Calculated properties

[SCAN+rVV10] NaAlPo2 (space group I4/mcm): formation energy = -0.5 eV atom⁻¹
[hybrid DFT (HSE06)] ScAgTe2 (space group P3m1): formation energy = -1.0 eV atom⁻¹
[hybrid DFT (HSE06)] ZrNbRu2 (space group Fm-3m): formation energy = -0.6 eV atom⁻¹
[DFT (PBEsol)] Hf8Pd (space group I4/mmm): formation energy = -0.1 eV atom⁻¹
[DFT (r2SCAN)] TiTa2Si2 (space group P4/mbm): formation energy = -0.7 eV atom⁻¹
[vdW-DF-C09] LaGaGe (space group P6/mmm) (remark: doubtful: it includes the strain energy of another functional's geometry): formation energy = -0.7 eV atom⁻¹
[DFT (r2SCAN)] Ca2Ag2Al (space group Immm): formation energy = -0.3 eV atom⁻¹
[DFT (r2SCAN)] LaRuSn3 (space group I4mm): formation energy = -0.5 eV atom⁻¹
[PET-OMAD-S (machine-learned potential)] Pt2ZnCu5 (space group I4/mmm): formation energy = -0.2 eV atom⁻¹
[DFT (r2SCAN)] YNiC2 (space group Amm2): formation energy = -0.5 eV atom⁻¹
[r2SCAN+SOC] Ag2GeS3 (space group Cmc21): formation energy = -0.3 eV atom⁻¹; vs measured: formation enthalpy -198 kJ/mol (298 K, EMF)
[hybrid DFT (HSE06)] MgCu2SnTe4 (space group P-42m) (remark: doubtful: it includes the strain energy of another functional's geometry): formation energy = -0.4 eV atom⁻¹
[DFT (PBEsol)] TiNbAl4 (space group F-43m): formation energy = -0.3 eV atom⁻¹
[DFT (LDA)] Co6ZnGaGe4 (space group P6/mmm) (remark: doubtful: it includes the strain energy of another functional's geometry): formation energy = -0.2 eV atom⁻¹
[MACE-MPA-0 (machine-learned potential)] KAg2SbSe4 (space group I-42m): formation energy = -0.4 eV atom⁻¹
[hybrid DFT (HSE06)] AuSi (space group Immm): formation energy = 0.1 eV atom⁻¹
[DFT (r2SCAN)] Zr2MgIn (space group Pmmm): formation energy = -0.2 eV atom⁻¹
[DFT (PBEsol)] Sc2GeO5 (space group Cmc21): formation energy = -2.8 eV atom⁻¹
[DFT (LDA)] NaBi2TaO6 (space group R3) (remark: doubtful: it includes the strain energy of another functional's geometry): formation energy = -2.2 eV atom⁻¹
[SevenNet-0 (machine-learned potential)] LiSnBi (space group R-3m): formation energy = -0.2 eV atom⁻¹
[PET-OMat-S (machine-learned potential)] PbSi5C6 (space group P-4m2): formation energy = 0.1 eV atom⁻¹
[hybrid DFT (HSE06)] Cs3KH4 (space group Cmmm): formation energy = -0.2 eV atom⁻¹
[DFT (PBEsol)] LaZrGe (space group P4/nmm): formation energy = -0.7 eV atom⁻¹
[TM] Mg2SiGeSb4 (space group I-4): formation energy = 0.0 eV atom⁻¹
[RPA@r2SCAN] NaLiS2 (space group P-6m2): formation energy = -1.1 eV atom⁻¹
[LAK] PtPdAgSb (space group F-43m) (remark: doubtful: it includes the strain energy of another functional's geometry): formation energy = -0.2 eV atom⁻¹
[vdW-DF3-opt2] NbW3S2Se6 (space group P3m1): formation energy = -0.7 eV atom⁻¹
[vdW-DF-cx] Li5PS (space group P4/mmm): formation energy = -1.0 eV atom⁻¹
[DFT (PBEsol)] Mg7Zn (space group P-6m2): formation energy = 0.0 eV atom⁻¹
[DFT (LDA)] NaAlSe2S (space group Cm): formation energy = -0.7 eV atom⁻¹
[BLYP] AlLaPt (space group P4/nmm) (remark: doubtful: it includes the strain energy of another functional's geometry): formation energy = -1.1 eV atom⁻¹
[DFT (r2SCAN)] Mg2HgZn3Te6 (space group P3m1): formation energy = -0.6 eV atom⁻¹